Computed values

Task: estimate the B2GP-PLYP-D3(BJ)//ωB97X-D3(BJ) result for the gas-phase ion-pair formation e⁻ + AlH2Cl → AlH2⁺ + Cl⁻ + e⁻ (remark: not checked against measurements).
Answer: thermochemical onset at 0 K 8.63 eV

Task: estimate the r2SCAN-D4//ωB97X-D3(BJ) result for the gas-phase dissociative ionization e⁻ + AlEt3 → AlEt2⁺ + C2H5 + 2 e⁻ (remark: not checked against measurements).
Answer: thermochemical onset at 0 K 9.11 eV

Task: estimate the ωB97M-V//ωB97X-D3(BJ) result for the gas-phase dissociative electron attachment e⁻ + BH3(SMe2) → BH2(SMe2) + H⁻ (remark: not checked against measurements).
Answer: thermochemical onset at 0 K 3.29 eV

Q: What does B2GP-PLYP-D3(BJ)//ωB97X-D3(BJ) give for the gas-phase dissociative electron attachment e⁻ + GeCl3(NEt2) → GeCl3⁻ + NEt2 (remark: not checked against measurements)?
A: The thermochemical onset at 0 K is -0.66 eV.

Task: estimate the PBE0-D3(BJ)//ωB97X-D3(BJ) result for the gas-phase dissociative ionization e⁻ + BMe2(NMe3) → BMe2⁺ + NMe3 + 2 e⁻ (remark: not checked against measurements).
Answer: thermochemical onset at 0 K 7.12 eV

Task: estimate the PBE0-D3(BJ)//ωB97X-D3(BJ) result for the electron-impact fragmentation of SnHBr gas into the cation SnBr⁺ and the atomic anion H⁻ (remark: not checked against measurements).
Answer: thermochemical onset at 0 K 8.93 eV

Task: estimate the r2SCAN-D4//ωB97X-D3(BJ) result for dissociative electron attachment to gas-phase LaCl3(C2H4) yielding Cl⁻ and LaCl2(C2H4) (remark: not checked against measurements).
Answer: thermochemical onset at 0 K 1.05 eV

Q: What does PBE0-D3(BJ)//ωB97X-D3(BJ) give for the gas-phase dissociative electron attachment e⁻ + ZnCp2 → ZnCp + Cp⁻ (remark: not checked against measurements)?
A: The thermochemical onset at 0 K is 0.71 eV.

Q: What does PBE0-D3(BJ)//ωB97X-D3(BJ) give for the electron-impact fragmentation of BFCl gas into the cation BCl⁺ and the atomic anion F⁻ (remark: not checked against measurements)?
A: The thermochemical onset at 0 K is 12.07 eV.

Q: What does r2SCAN-D4//ωB97X-D3(BJ) give for the gas-phase dissociative electron attachment e⁻ + SiMe → Si⁻ + CH3 (remark: not checked against measurements)?
A: The thermochemical onset at 0 K is 1.30 eV.

Q: What does r2SCAN-D4//ωB97X-D3(BJ) give for the gas-phase dissociative ionization e⁻ + GaBr3(OMe2) → GaBr2(OMe2)⁺ + Br + 2 e⁻ (remark: not checked against measurements)?
A: The thermochemical onset at 0 K is 10.30 eV.

Q: What does r2SCAN-D4//ωB97X-D3(BJ) give for the gas-phase DI channel e⁻ + SnCl2(C2H4) → 2e⁻ + SnCl(C2H4)⁺ + Cl (remark: not checked against measurements)?
A: The thermochemical onset at 0 K is 10.58 eV.

Q: What does r2SCAN-D4//ωB97X-D3(BJ) give for the gas-phase dissociative electron attachment e⁻ + NEtMe → C2H5⁻ + NMe (parent molecule: ethylmethylaminyl radical) (remark: not checked against measurements)?
A: The thermochemical onset at 0 K is 3.31 eV.

Task: estimate the CCSD(T)//ωB97X-D3(BJ) result for the gas-phase dissociative electron attachment e⁻ + InMe2(NSi2H6) → InMe(NSi2H6) + CH3⁻ (remark: not checked against measurements).
Answer: thermochemical onset at 0 K 2.65 eV

Q: What does PBE0-D3(BJ)//ωB97X-D3(BJ) give for the gas-phase dissociative ionization e⁻ + ZnH(tBu) → ZnH + tBu⁺ + 2 e⁻ (remark: not checked against measurements)?
A: The thermochemical onset at 0 K is 9.08 eV.

Q: What does PBE0-D3(BJ)//ωB97X-D3(BJ) give for the gas-phase dissociative ionization e⁻ + AlMe(OtBu) → AlMe⁺ + OtBu + 2 e⁻ (remark: not checked against measurements)?
A: The thermochemical onset at 0 K is 11.06 eV.